Relaxed structures from a DFT study of Be on Al's site at the Al core of the 30° Shockley partial in AlSb (F-43m)

They can include metastable forms and reference structures, such as a clean host or a free molecule. Learned potentials proposed many of the starting structures, and made any amorphous part.

The defect in the dipole's cell (Al287BeSb288, charge -1), relaxed in r2SCAN:
576
Lattice="23.3494 -21.4254 1.0394 22.1577 21.4254 -0.9375 0 0 17.4789" pbc="T T T"
Sb 13.611 10.256 -0.401
Al 16.153 11.143 -0.264
Al 31.296 11.133 -0.33
Sb 18.731 6.687 -0.211
Sb 26.313 6.666 -0.178
Al 28.831 7.548 -0.239
Al 21.262 7.565 -0.175
Sb 21.23 10.239 -0.19
Sb 28.791 10.222 -0.241
Al 23.756 11.123 -0.185
Sb 16.178 13.825 -0.24
Al 18.719 14.705 -0.157
Al 26.273 14.687 -0.179
Sb 23.874 3.105 -0.09
Al 18.803 4.014 -0.138
Al 26.392 3.992 -0.119
Sb 23.754 13.799 -0.146
Sb 18.785 17.38 -0.067
Sb 26.297 17.364 -0.096
Al 24.006 0.433 0.041
Al 16.574 0.458 0.048
Al 21.323 18.285 -0.038
Sb 14.119 -0.487 0.137
Al 29.277 -3.11 0.247
Al 14.142 -3.17 0.301
Sb 31.914 -7.552 0.419
Sb 34.463 -3.895 0.403
Al 11.685 -6.871 0.501
Al 34.445 -6.595 0.519
Sb 11.712 -4.239 0.509
Sb 9.136 -7.635 0.643
Al 6.642 -3.152 0.773
Al 37.022 -3.053 0.906
Sb 6.696 -0.457 0.933
Al 4.245 0.486 1.045
Sb 44.887 -0.459 1.163
Al 42.38 0.446 1.22
Sb 4.606 3.143 1.321
Sb 37.195 -0.397 1.358
Al 7.174 4.015 1.395
Sb 7.236 6.694 1.495
Al 37.574 4.064 1.607
Sb 37.616 6.731 1.652
Al 9.788 7.555 1.701
Sb 12.44 3.076 1.827
Sb 35.064 3.254 1.793
Al 32.596 7.599 1.793
Sb 32.57 10.265 1.827
Al 12.343 11.182 1.76
Sb 14.911 6.687 1.868
Sb 30.099 6.67 1.936
Sb 17.428 10.253 1.934
Sb 10.436 -0.67 1.999
Al 14.969 4.009 1.953
Al 30.175 3.99 1.991
Sb 22.528 6.671 2.018
Al 17.448 7.575 1.96
Al 25.052 7.554 2.007
Sb 25.014 10.228 1.996
Al 19.963 11.133 1.993
Al 27.534 11.11 1.952
Sb 19.976 13.81 2.031
Sb 27.521 13.783 1.987
Al 22.504 14.7 2.049
Sb 32.738 -0.449 2.108
Sb 20.078 3.116 2.07
Sb 27.662 3.105 2.068
Al 22.603 3.998 2.083
Sb 22.556 17.377 2.141
Al 25.08 18.282 2.117
Sb 25.313 -0.457 2.219
Al 20.241 0.447 2.245
Al 27.83 0.432 2.174
Sb 17.733 -0.449 2.293
Al 12.821 0.449 2.254
Sb 20.392 -18.299 2.391
Al 22.911 -17.393 2.358
Sb 22.987 -14.716 2.441
Al 22.99 -6.687 2.449
Sb 22.931 -4.014 2.376
Al 17.878 -3.123 2.405
Al 25.455 -3.127 2.38
Al 17.966 -13.812 2.505
Al 25.514 -13.823 2.452
Sb 17.974 -11.139 2.533
Sb 25.545 -11.145 2.483
Al 20.49 -10.251 2.484
Al 28.077 -10.256 2.53
Sb 20.47 -7.576 2.466
Sb 28.073 -7.579 2.5
Sb 15.377 -4.033 2.5
Sb 30.569 -4.005 2.477
Al 33.099 -3.067 2.526
Al 15.419 -6.71 2.551
Al 30.607 -6.68 2.58
Al 10.399 -3.285 2.621
Al 35.056 0.717 2.614
Sb 33.165 -11.174 2.689
Al 12.935 -10.297 2.674
Sb 12.921 -7.631 2.711
Sb 35.715 -7.548 2.738
Al 7.874 -6.76 2.842
Sb 7.885 -4.094 2.906
Al 38.265 -6.692 2.979
Al 8.161 0.458 3.003
Sb 38.321 -4.015 3.068
Al 40.882 -3.14 3.168
Sb 3.074 -0.46 3.237
Al 0.578 0.457 3.298
Sb 41.147 -0.471 3.396
Al 38.645 0.397 3.5
Sb 8.5 3.085 3.563
Sb 38.797 3.099 3.75
Al 11.077 3.915 3.944
Sb 11.074 6.62 3.917
Al 36.367 7.6 3.859
Al 33.875 4.168 3.998
Sb 33.829 6.81 3.994
Al 13.609 7.56 4.029
Sb 13.611 10.254 3.971
Al 31.314 11.127 4.034
Al 28.841 7.559 4.126
Sb 28.799 10.233 4.125
Al 16.151 11.144 4.11
Sb 16.17 13.826 4.141
Sb 16.256 3.115 4.179
Sb 31.429 3.103 4.174
Al 18.793 4.004 4.236
Al 26.397 3.993 4.248
Sb 18.724 6.679 4.16
Sb 26.323 6.668 4.188
Al 21.257 7.562 4.196
Sb 21.231 10.238 4.179
Al 23.758 11.125 4.185
Sb 23.765 13.804 4.221
Al 18.711 14.704 4.219
Al 26.287 14.695 4.189
Al 31.531 0.405 4.327
Sb 23.881 3.108 4.275
Sb 18.767 17.38 4.319
Sb 26.34 17.376 4.27
Al 21.303 18.282 4.34
Sb 21.542 -0.452 4.418
Sb 29.025 -0.459 4.413
Al 24.05 0.437 4.396
Al 16.41 0.451 4.446
Sb 24.159 -18.29 4.538
Al 19.138 -17.404 4.596
Al 26.695 -17.385 4.553
Sb 26.777 -14.709 4.641
Al 21.725 -13.825 4.635
Sb 24.258 -7.579 4.643
Sb 19.151 -4.019 4.586
Sb 26.734 -4.021 4.589
Al 21.663 -3.124 4.552
Al 29.262 -3.121 4.629
Sb 13.88 -0.469 4.564
Sb 19.209 -14.723 4.673
Al 29.317 -13.821 4.71
Sb 21.748 -11.146 4.667
Sb 29.358 -11.138 4.729
Al 16.718 -10.259 4.73
Al 24.272 -10.255 4.664
Sb 16.697 -7.588 4.72
Al 19.208 -6.692 4.653
Al 26.788 -6.694 4.671
Al 14.099 -3.14 4.675
Sb 14.214 -11.167 4.827
Al 31.899 -10.245 4.849
Sb 31.917 -7.552 4.79
Sb 34.483 -3.902 4.78
Al 11.626 -6.7 4.878
Al 34.453 -6.604 4.889
Sb 11.591 -4.001 4.893
Sb 9.131 -7.626 5.01
Al 6.707 -3.157 5.138
Sb 6.972 -0.473 5.243
Al 35.117 0.716 5.23
Al 37.066 -3.092 5.261
Al 4.44 0.455 5.376
Sb 44.814 -0.46 5.562
Al 42.312 0.448 5.642
Sb 37.433 -0.47 5.722
Sb 4.636 3.128 5.68
Al 7.192 4.005 5.744
Sb 7.247 6.688 5.853
Al 37.604 4.071 5.961
Sb 37.626 6.736 6.027
Sb 35.113 3.232 6.136
Al 9.794 7.554 6.064
Al 12.343 11.183 6.13
Sb 12.399 3.05 6.219
Sb 14.898 6.668 6.243
Al 32.587 7.616 6.211
Sb 32.567 10.278 6.215
Al 14.946 3.984 6.332
Al 30.159 3.999 6.345
Sb 30.092 6.677 6.308
Al 17.439 7.563 6.33
Sb 17.425 10.243 6.304
Al 27.533 11.105 6.322
Sb 20.085 3.116 6.436
Sb 27.651 3.105 6.442
Sb 22.531 6.671 6.385
Al 25.055 7.552 6.373
Sb 25.014 10.226 6.364
Al 19.962 11.127 6.361
Sb 19.979 13.803 6.397
Sb 27.516 13.777 6.362
Al 22.507 14.698 6.414
Sb 32.964 -0.389 6.478
Al 22.609 3.998 6.45
Sb 22.565 17.375 6.5
Al 25.088 18.286 6.472
Sb 17.764 -0.455 6.595
Sb 25.279 -0.461 6.614
Al 20.265 0.447 6.577
Al 27.784 0.432 6.59
Al 22.9 -17.391 6.733
Sb 20.378 -18.297 6.772
Sb 22.983 -14.714 6.813
Al 25.509 -13.815 6.824
Sb 20.467 -7.575 6.843
Al 22.988 -6.689 6.823
Sb 15.38 -4.039 6.841
Sb 22.927 -4.016 6.753
Sb 30.593 -3.984 6.845
Al 17.88 -3.127 6.759
Al 25.449 -3.13 6.756
Al 12.665 0.43 6.806
Al 17.974 -13.808 6.875
Sb 17.976 -11.136 6.909
Sb 25.546 -11.137 6.853
Al 20.491 -10.25 6.858
Al 28.08 -10.248 6.903
Sb 28.082 -7.569 6.87
Al 15.425 -6.714 6.906
Al 30.619 -6.666 6.949
Al 33.129 -3.037 6.895
Al 12.935 -10.299 7.011
Sb 12.924 -7.635 7.005
Sb 33.167 -11.176 7.057
Sb 35.71 -7.547 7.115
Al 7.869 -6.773 7.22
Al 10.373 -3.281 7.195
Sb 7.864 -4.11 7.312
Al 38.257 -6.685 7.364
Sb 38.299 -4.006 7.475
Sb 3.12 -0.453 7.531
Al 40.859 -3.128 7.554
Al 0.618 0.458 7.619
Al 8.001 0.486 7.558
Sb 10.369 -0.663 7.811
Sb 41.044 -0.452 7.824
Al 38.527 0.466 7.996
Sb 8.461 3.115 7.954
Sb 38.777 3.144 8.146
Al 36.361 7.607 8.232
Al 11.054 3.931 8.326
Sb 11.064 6.63 8.29
Sb 13.611 10.255 8.34
Al 33.885 4.032 8.375
Sb 33.856 6.711 8.358
Al 13.604 7.562 8.399
Al 31.297 11.131 8.411
Sb 16.278 3.116 8.545
Sb 31.398 3.129 8.538
Sb 18.731 6.686 8.529
Al 28.831 7.548 8.503
Sb 21.23 10.238 8.549
Sb 28.791 10.222 8.497
Al 16.153 11.141 8.479
Sb 16.179 13.822 8.509
Al 31.637 0.466 8.645
Sb 23.874 3.105 8.649
Al 18.803 4.014 8.601
Al 26.392 3.992 8.624
Sb 26.313 6.666 8.561
Al 21.263 7.564 8.564
Al 23.757 11.122 8.554
Sb 23.755 13.798 8.593
Al 18.719 14.704 8.584
Al 26.273 14.687 8.56
Sb 26.298 17.363 8.643
Sb 18.786 17.379 8.678
Al 21.323 18.284 8.704
Sb 21.494 -0.452 8.8
Sb 29.117 -0.447 8.753
Al 24.009 0.433 8.783
Al 16.574 0.458 8.787
Sb 24.171 -18.29 8.898
Al 26.707 -17.388 8.909
Al 21.648 -3.123 8.924
Sb 14.119 -0.488 8.876
Al 19.134 -17.399 8.98
Sb 19.209 -14.719 9.049
Sb 26.782 -14.711 9.001
Al 21.725 -13.823 9.008
Sb 21.752 -11.145 9.038
Al 24.275 -10.252 9.036
Sb 24.265 -7.576 9.013
Al 19.194 -6.689 9.026
Al 26.794 -6.687 9.04
Sb 19.133 -4.014 8.958
Sb 26.745 -4.012 8.956
Al 14.142 -3.17 9.04
Al 29.277 -3.113 8.997
Al 29.323 -13.832 9.072
Sb 29.359 -11.147 9.096
Al 16.705 -10.259 9.102
Sb 16.68 -7.584 9.094
Sb 14.19 -11.144 9.198
Al 31.898 -10.249 9.217
Sb 31.912 -7.555 9.162
Al 11.685 -6.872 9.24
Sb 11.712 -4.24 9.248
Sb 34.467 -3.899 9.161
Al 34.444 -6.598 9.264
Sb 9.136 -7.637 9.382
Al 6.643 -3.152 9.512
Al 37.027 -3.028 9.658
Sb 6.696 -0.458 9.672
Al 4.246 0.486 9.785
Sb 44.888 -0.46 9.908
Al 42.382 0.443 9.98
Sb 37.131 -0.375 10.12
Sb 4.607 3.143 10.06
Al 7.174 4.014 10.134
Sb 7.237 6.694 10.235
Al 37.558 4.066 10.37
Sb 37.615 6.732 10.399
Al 9.788 7.555 10.441
Al 12.343 11.183 10.5
Sb 12.44 3.076 10.566
Sb 35.071 3.204 10.569
Sb 14.911 6.686 10.608
Al 32.595 7.603 10.551
Sb 32.569 10.268 10.572
Sb 10.437 -0.67 10.737
Al 14.969 4.009 10.693
Sb 30.097 6.672 10.678
Al 17.449 7.574 10.7
Al 25.052 7.554 10.747
Sb 25.014 10.228 10.735
Sb 17.429 10.251 10.676
Al 19.964 11.133 10.732
Al 27.534 11.11 10.691
Sb 27.521 13.783 10.726
Sb 20.078 3.116 10.809
Sb 27.658 3.104 10.811
Al 22.603 3.998 10.822
Al 30.169 3.993 10.751
Sb 22.528 6.671 10.757
Sb 19.977 13.809 10.771
Al 22.505 14.699 10.789
Sb 32.783 -0.431 10.885
Al 27.833 0.431 10.932
Sb 22.558 17.375 10.881
Al 25.081 18.281 10.856
Sb 25.314 -0.457 10.962
Sb 17.733 -0.449 11.033
Al 12.821 0.449 10.993
Al 20.241 0.447 10.985
Sb 20.396 -18.3 11.137
Al 22.913 -17.393 11.099
Sb 22.931 -4.013 11.116
Al 17.878 -3.123 11.144
Al 25.455 -3.127 11.122
Sb 22.988 -14.716 11.182
Al 17.964 -13.812 11.248
Al 25.514 -13.823 11.192
Sb 25.544 -11.145 11.223
Al 20.49 -10.25 11.225
Sb 20.47 -7.576 11.206
Sb 28.072 -7.579 11.24
Al 22.991 -6.687 11.189
Sb 15.377 -4.033 11.24
Sb 30.57 -4.004 11.221
Sb 17.975 -11.138 11.274
Al 28.077 -10.256 11.27
Al 15.419 -6.709 11.291
Al 30.605 -6.678 11.321
Al 33.095 -3.053 11.278
Sb 33.165 -11.174 11.43
Al 12.935 -10.295 11.416
Al 10.399 -3.285 11.36
Sb 12.92 -7.63 11.45
Sb 35.714 -7.548 11.481
Al 7.874 -6.76 11.581
Sb 7.886 -4.094 11.645
Al 38.26 -6.679 11.723
Al 8.161 0.458 11.742
Al 35.065 0.722 11.65
Sb 38.313 -4.003 11.818
Al 40.876 -3.136 11.91
Sb 3.077 -0.461 11.977
Al 0.582 0.457 12.04
Sb 41.123 -0.469 12.144
Al 38.609 0.388 12.26
Sb 8.5 3.085 12.303
Sb 38.798 3.095 12.496
Al 36.362 7.602 12.603
Al 11.077 3.915 12.683
Sb 11.074 6.62 12.656
Sb 33.831 6.798 12.742
Sb 13.611 10.255 12.711
Al 33.893 4.151 12.764
Al 13.609 7.56 12.769
Al 16.15 11.147 12.849
Al 31.312 11.132 12.776
Sb 16.256 3.115 12.919
Sb 31.434 3.102 12.916
Sb 18.725 6.678 12.9
Sb 26.322 6.669 12.929
Al 21.257 7.561 12.935
Al 28.839 7.561 12.869
Sb 21.231 10.237 12.918
Sb 28.798 10.235 12.866
Al 23.758 11.125 12.924
Sb 16.17 13.829 12.879
Al 26.288 14.695 12.929
Sb 23.879 3.108 13.016
Al 18.793 4.003 12.975
Al 26.395 3.993 12.99
Sb 23.766 13.803 12.961
Al 18.711 14.705 12.958
Sb 26.34 17.376 13.01
Al 24.047 0.437 13.137
Al 31.567 0.404 13.101
Sb 18.768 17.379 13.056
Al 21.302 18.282 13.078
Sb 21.54 -0.453 13.157
Sb 29.048 -0.452 13.161
Al 16.409 0.451 13.185
Sb 24.161 -18.29 13.278
Al 19.132 -17.405 13.337
Al 26.696 -17.385 13.293
Sb 19.151 -4.019 13.325
Sb 26.735 -4.019 13.329
Al 21.662 -3.124 13.292
Sb 13.879 -0.469 13.303
Sb 19.209 -14.723 13.414
Sb 26.778 -14.708 13.381
Al 21.724 -13.824 13.375
Al 29.317 -13.82 13.449
Sb 21.748 -11.146 13.407
Al 24.272 -10.254 13.404
Sb 24.259 -7.579 13.383
Al 19.208 -6.692 13.393
Al 26.788 -6.692 13.411
Al 14.098 -3.14 13.414
Al 29.263 -3.113 13.372
Sb 29.358 -11.138 13.468
Al 16.717 -10.259 13.471
Sb 16.697 -7.588 13.46
Sb 31.916 -7.551 13.529
Sb 34.481 -3.898 13.52
Sb 14.213 -11.165 13.568
Al 31.898 -10.243 13.588
Al 11.626 -6.699 13.618
Al 34.449 -6.594 13.627
Sb 11.591 -4 13.632
Sb 9.13 -7.623 13.751
Al 6.708 -3.157 13.877
Al 37.049 -3.027 13.994
Sb 6.974 -0.473 13.982
Al 4.443 0.455 14.116
Be 35.118 0.726 14.069
Sb 44.813 -0.461 14.3
Sb 37.251 -0.388 14.424
Al 42.31 0.447 14.375
Sb 4.637 3.128 14.419
Al 7.193 4.006 14.484
Sb 7.248 6.689 14.592
Al 37.555 4.049 14.691
Sb 35.115 3.073 14.831
Sb 37.616 6.719 14.764
Al 9.794 7.556 14.803
Al 32.587 7.619 14.948
Al 12.344 11.187 14.869
Sb 12.399 3.05 14.959
Sb 14.899 6.668 14.982
Sb 30.092 6.677 15.048
Sb 17.426 10.243 15.042
Sb 32.566 10.28 14.955
Al 14.946 3.984 15.071
Al 30.162 3.997 15.081
Sb 22.531 6.672 15.125
Al 17.439 7.563 15.07
Al 25.054 7.552 15.113
Sb 25.013 10.226 15.105
Al 19.962 11.127 15.1
Al 27.533 11.106 15.062
Sb 19.98 13.804 15.136
Sb 27.516 13.778 15.102
Sb 33.099 -0.326 15.189
Sb 20.084 3.116 15.176
Sb 27.651 3.105 15.181
Al 22.608 3.998 15.19
Al 22.508 14.698 15.153
Sb 22.565 17.375 15.239
Al 25.088 18.286 15.211
Sb 17.762 -0.455 15.334
Al 20.264 0.447 15.317
Al 27.782 0.43 15.323
Sb 25.276 -0.461 15.353
Sb 20.379 -18.297 15.509
Al 22.899 -17.391 15.472
Sb 22.926 -4.017 15.492
Al 17.88 -3.127 15.499
Al 25.448 -3.13 15.494
Al 12.665 0.43 15.546
Sb 22.983 -14.713 15.552
Al 17.962 -13.817 15.613
Al 25.509 -13.813 15.564
Sb 17.973 -11.142 15.648
Sb 25.547 -11.136 15.592
Al 20.488 -10.253 15.597
Al 28.081 -10.244 15.642
Sb 20.466 -7.578 15.583
Sb 28.087 -7.564 15.609
Al 15.425 -6.713 15.645
Al 22.986 -6.69 15.563
Sb 15.38 -4.039 15.58
Sb 30.607 -3.97 15.581
Al 33.131 -2.972 15.614
Sb 12.924 -7.634 15.745
Al 30.624 -6.652 15.686
Sb 33.168 -11.174 15.796
Al 12.935 -10.297 15.751
Sb 35.711 -7.543 15.849
Al 10.373 -3.28 15.935
Al 7.869 -6.771 15.96
Al 38.254 -6.668 16.095
Sb 7.863 -4.109 16.052
Sb 38.295 -3.986 16.191
Al 40.857 -3.124 16.288
Sb 3.121 -0.453 16.27
Al 8.001 0.486 16.298
Al 0.62 0.458 16.354
Sb 41.031 -0.45 16.549
Sb 10.369 -0.662 16.551
Al 38.502 0.457 16.64
Sb 8.461 3.116 16.694
Sb 38.773 3.135 16.864
Al 33.906 4.012 17.018
Sb 11.065 6.63 17.029
Al 36.358 7.605 16.962
Al 11.054 3.931 17.065
Sb 33.858 6.696 17.084
Al 13.604 7.563 17.138
Al 31.652 0.452 17.297
Sb 16.277 3.116 17.285
Sb 31.411 3.123 17.267
Sb 21.492 -0.452 17.539
Sb 29.123 -0.444 17.48
Sb 24.171 -18.29 17.637
Al 26.707 -17.387 17.648
Al 19.126 -17.401 17.712
Sb 26.783 -14.71 17.74
Al 21.723 -13.824 17.746
Sb 19.133 -4.014 17.698
Sb 26.746 -4.011 17.695
Al 21.648 -3.124 17.663
Sb 19.207 -14.721 17.785
Al 29.324 -13.83 17.811
Sb 21.752 -11.146 17.776
Sb 29.36 -11.145 17.835
Al 16.704 -10.26 17.84
Al 24.275 -10.252 17.775
Sb 16.679 -7.585 17.833
Sb 24.266 -7.576 17.752
Al 19.194 -6.69 17.765
Al 26.795 -6.686 17.777
Sb 14.19 -11.146 17.936
Al 31.899 -10.246 17.955
